Calculated properties

- InGaZnO4 in a low-density amorphous state at 4.75 g/cm³, H atom (of a hydroxyl; nearest O at 1.000 and 1.70 Å; its O has Ga at 1.87 Å (which has 4 O), Ga at 1.90 Å (4 O)) at interstitial H (charge +1; as a hydroxyl; nearest metals Ga at 2.5 Å, Ga at 2.5 Å, Zn at 2.6 Å, In at 2.9 Å and In at 3.2 Å): r2SCAN (remark: such values missed their lab check, which had only other elements; a learned potential made the glass; the structure isn't a minimum in HSE06) C_Q(²H) 0.193 MHz, quadrupolar asymmetry 0.12